Computed values

CsK2Tl3I6 in #8 by hybrid DFT (HSE06) (remark: doubtful: it includes the strain energy of another functional's geometry) => energy of mixing from KTlI2 and CsTlI2 in the R3m structure 2.933 meV/atom
Cs2KTl3I6 in #8 by hybrid DFT (HSE06) (remark: doubtful: it includes the strain energy of another functional's geometry) => energy of mixing from KTlI2 and CsTlI2 in the R3m structure 3.086 meV/atom